Na<sub>12</sub>Li<sub>3</sub>CuMg<sub>4</sub>Mo<sub>12</sub>O<sub>48</sub> in R-3, rhombohedral, (01-12)-oriented surface
functional: r2SCAN
remark: may be polar
surface energy: 0.64 J/m²

Cs<sub>3</sub>Al<sub>12</sub>O<sub>4</sub>N<sub>10</sub> in P-42m, tetragonal
functional: r2SCAN+rVV10
largest atomic moment: 0.14 μB
magnetisation: 0.01 T
size of the spin polarisation at Fermi level: 13 %

Ca<sub>2</sub>Zr<sub>10</sub>Bi<sub>2</sub>N<sub>5</sub> in I-4m2, tetragonal
functional: r2SCAN
shear modulus: 53 GPa
Young's modulus: 137 GPa

Ra<sub>2</sub>InPaO<sub>6</sub> in P-3m1, trigonal
functional: r2SCAN
density: 8.67 g/cm³
energy above competing phases: 61 meV/atom
cohesive energy: 5.91 eV/atom

LuWO<sub>4</sub>Cl in P-1, triclinic
functional: DD-r2SCANH with spin-orbit coupling
calculated band gap: 6.09 eV

IrPdGa<sub>2</sub> in Fm-3m, cubic, (331)-oriented surface
functional: r2SCAN
surface energy: 0.89 J/m²

Li<sub>6</sub>Nb<sub>2</sub>O<sub>7</sub> in P-1, triclinic
functional: r2SCAN
volume: 9.8 Å³ per atom

silver tantalate in C2/m, monoclinic, (11-1)-oriented surface
functional: r2SCAN
remark: perhaps lowered by a distortion
surface energy: 0.80 J/m²

AsSe<sub>2</sub> in C2, monoclinic
functional: r2SCAN+rVV10
calculated band gap: 1.26 eV

Pt<sub>15</sub>RuS<sub>16</sub> in I-4, tetragonal
functional: r2SCAN
net moment: 0.00 μB per atom

beryllium hydrogencarbonate in C2/c, monoclinic
functional: r2SCAN
density: 1.97 g/cm³
energy above competing phases: 3 meV/atom
cohesive energy: 5.27 eV/atom

Rb<sub>3</sub>PbLa<sub>4</sub>Ta<sub>5</sub>O<sub>21</sub> in P2<sub>1</sub>/m, monoclinic
functional: r2SCAN
calculated band gap: 4.03 eV

TaMoTe<sub>3</sub>I in Pmna, orthorhombic
functional: r2SCAN+rVV10
density: 8.14 g/cm³
energy above competing phases: 61 meV/atom
cohesive energy: 4.23 eV/atom

AgTaWS<sub>4</sub> in Cmcm, orthorhombic
functional: r2SCAN+rVV10
net moment: 0.00 μB per atom

SnGe<sub>2</sub>S<sub>5</sub> in R3m, rhombohedral
functional: r2SCAN+rVV10
density: 3.64 g/cm³
energy above competing phases: 41 meV/atom
cohesive energy: 3.76 eV/atom

NaLi<sub>3</sub>MoO<sub>5</sub> in P-1, triclinic, ion: O, by: vacancy, directions: 1
functional: r2SCAN+U (on a learned potential's structures, which DFT didn't relax again where its forces were small, with any size correction from that potential's own relaxations)
migration barrier for O by vacancies along the easiest path: 1.65 eV

Zn2SiSe4 in I-4
functional: r2SCAN+rVV10
volume: 22.8 Å³ per atom

ordered MoSe<sub>1.5</sub>S<sub>0.5</sub> in R3m, rhombohedral
functional: r2SCAN
energy of formation: -0.81 eV per atom

LuGeSe<sub>3</sub> in P2<sub>1</sub>/c, monoclinic, (010)-oriented surface
functional: r2SCAN+rVV10
surface energy: 0.42 J/m²

ordered SbTe<sub>0.5</sub>Se<sub>1.5</sub> in P1, triclinic
functional: r2SCAN+rVV10
density: 5.31 g/cm³
energy above competing phases: 59 meV/atom
cohesive energy: 2.86 eV/atom

Y<sub>7</sub>MnSc<sub>4</sub>N<sub>12</sub> in Cm, monoclinic
functional: r2SCANh
largest atomic moment: 3.67 μB
magnetisation: 0.00 T
lead of parallel spins over the best other order: -6 meV per magnetic atom

Ga<sub>4</sub>SnSb<sub>2</sub>Te in I-42m, tetragonal, (112)-oriented surface
functional: r2SCAN+rVV10
remark: may be polar
surface energy: 0.73 J/m²

K<sub>3</sub>Ir<sub>9</sub>In<sub>3</sub>Sn<sub>8</sub> in P-6m2, hexagonal
functional: r2SCAN+rVV10
volume: 24.2 Å³ per atom

Ge7Si in P-43m, (210) surface
functional: r2SCAN
surface energy: 1.21 J/m²

Be2SiO4 in I-42d, interstitial Na
functional: the study of a defect (r2SCAN, against HSE06's band edges, with one trapped carrier's self-interaction removed)
defect's formation energy in mid-gap, under the growth that favours it: 4.64 eV
mid-gap cost of interstitial Na from its element: 3.54 eV

BaBi<sub>2</sub>S<sub>4</sub> in C2/c, monoclinic, (10-1)-oriented surface
functional: r2SCAN
ionization potential: 5.42 eV

Mg<sub>2</sub>HgSe<sub>3</sub> in Cc, monoclinic, (010)-oriented surface
functional: r2SCAN+rVV10
ionization potential: 6.32 eV

Tc<sub>3</sub>FeAl<sub>8</sub> in P4/mmm, tetragonal
functional: r2SCAN
calculated band gap: 0.00 eV

Li<sub>2</sub>ZnPtTi<sub>2</sub>O<sub>8</sub> in P2<sub>1</sub>2<sub>1</sub>2<sub>1</sub>, orthorhombic
functional: r2SCAN
shear modulus: 57 GPa
Young's modulus: 149 GPa

Zr<sub>2</sub>GeSiSbTe in Pmm2, orthorhombic
functional: r2SCAN
net moment: 0.00 μB per atom

LaI<sub>2</sub>Cl in P2<sub>1</sub>/m, monoclinic
functional: r2SCAN+rVV10
energy of formation: -2.14 eV per atom

YScPd<sub>2</sub> in Fm-3m, cubic
functional: LDA
density: 7.77 g/cm³
energy above competing phases: 50 meV/atom
states at Fermi level: 0.66 per eV per atom